Simulation summary

Ti_Si-Hᵢ in beta-silicon nitride (charge -2, Cs symmetry, local vibrational mode: the 5th highest of 7, mostly of atoms other than the defect's H) was studied in r²SCAN, where its fraction of the mode's kinetic energy on a Si atom 1.74 Å from the defect's H atom equals 0.04.
the gas-phase dissociative electron attachment e⁻ + dmae → CH2NMe2⁻ + HCHO (parent molecule: 2-dimethylaminoethoxyl radical) was studied in B2GP-PLYP-D3(BJ)//ωB97X-D3(BJ) (remark: not checked against measurements), where its thermochemical reaction threshold ΔE(0 K) equals 0.40 eV.
One Ar atom in glassy Nb₂O₅ was studied in r2SCAN on r2SCAN+rVV10 geometries (remark: not checked against measurements; a learned potential made the glass; in some cells the top is approximate, as no saddle converged), where its median permeation activation energy EP (5 cells, maximum along the most favorable pathway through the glass, measured from the free gas) equals 2.58 eV and its overall diffusion barrier along the optimal minimum-energy path (MEP) through the glass, referenced to the lowest-energy site (5-cell median) equals 2.15 eV.
Within rev-vdW-DF2, V₈O in P4₂/mnm, No. 136 (remark: open d shells are described poorly without a U) is found to have a shortest O-O interatomic distance of 2.958 angstrom, a d_min(O-V) of 1.919 angstrom and a shortest V-V interatomic distance of 2.468 angstrom.
a freestanding (001)-oriented ZrO₂ thin film 3 cation layers thick, cut from the ferroelectric orthorhombic Pca2_1 phase (polarization along c, 1 OH⁻ adsorbed on the positive surface and 1 H⁺ on the negative surface per 27 Å² cell) was studied in one-shot HSE06 on r2SCAN+rVV10 orbitals and geometries (remark: not checked against measurements), where its E_surf (mean of both faces, relative to the crystal and free H2O at 0 K) equals 1.16 J m⁻², its formation energy relative to monoclinic P21/c bulk and gas-phase H₂O at 0 K equals 706.2 meV per cation and its energy of the uncleaved crystal above the bulk monoclinic phase (space group P21/c) equals 62.4 meV per cation.
the gas-phase reaction Se(OiPr)2 → Se(OiPr) + OiPr was studied in a collision-limit estimate on CCSD(T)//PBE0-D3(BJ) (remark: not checked against measurements), where its log10 of the upper limit to the high-pressure-limit rate constant (s⁻¹) at 200 °C equals -7.4, its log10 of the upper limit to the high-pressure-limit rate constant (s⁻¹) at 300 °C equals -2.6 and its log10 of the upper limit to the high-pressure-limit rate constant (s⁻¹) at 400 °C equals 0.9.
gaseous AlHFCl⁺ (doublet, cation of: chlorofluorohydridoaluminium) was studied in ωB97X-D3(BJ), where its Hirshfeld partial charge on aluminum equals 0.97 e, its Hirshfeld partial charge on hydrogen equals 0.10 e, its Hirshfeld partial charge on fluorine equals -0.21 e, its Hirshfeld partial charge on chlorine equals 0.14 e, its Hirshfeld atomic spin population of aluminum equals 0.18 and its Hirshfeld atomic spin population of hydrogen equals 0.39.
Within r2SCAN-D4//ωB97X-D3(BJ), the gas-phase dissociation InMe2(GeH3) → InMe(GeH3) + CH3 (remark: not checked against measurements) is found to have a dissociation energy at 0 K of 2.39 eV.
Al₃Ir in P6₃/mmc, No. 194 was studied in optB88-vdW//rev-vdW-DF2, where its E_form equals -0.69 eV atom⁻¹.
PtSrSb in P6̄m2, No. 187 was studied in r²SCAN (remark: without dispersion, so weakly bound layers or chains may lie too far apart), where its lattice parameter a equals 4.525 angstrom and its c-axis length equals 4.570 angstrom. In the lab, it shows a = 4.504, c = 4.507 Å (ordered AlB2 type).
The ligand transfer F* + SiCl4 → Cl* + SiFCl3, which hands Cl to a top Hf atom (originally bonded to 6 F) on HfOF₂ in the amorphous phase (1.39 nm² slab cell) was studied in transition-state theory on rev-vdW-DF2//r2SCAN+rVV10 (remark: r2SCAN+rVV10 missed its lab check on barriers; a higher saddle may lie on the way; one site of one small amorphous model), where its log10 r (r in s⁻¹ per free site) from the gas phase at 1 Torr, 150 °C equals -6.1, its log10 r (r in s⁻¹ per free site) from the gas phase at 1 Torr, 250 °C equals -4.8, its log10 r (r in s⁻¹ per free site) from the gas phase at 1 Torr, 350 °C equals -3.8, its lg(k/s⁻¹) at 150 °C, reactant already adsorbed equals 0.9, its lg(k/s⁻¹) at 250 °C, reactant already adsorbed equals 3.1 and its lg(k/s⁻¹) at 350 °C, reactant already adsorbed equals 4.5.
Within ωB97M-V//ωB97X-D3(BJ), gaseous WF6(SMe2) (name: (dimethyl sulfide)hexafluorotungsten) is found to have a W 5d component of the MO hosting the attached electron after dissociation of the anion of 66 %, a F 2p component of the MO hosting the attached electron after dissociation of the anion of 28 %, a fraction of the fragmented anion's excess-electron orbital lying outside the occupied free-atom shells of 7 % and a root-mean-square radius of the orbital occupied by the excess electron in the dissociated anion of 1.3 angstrom.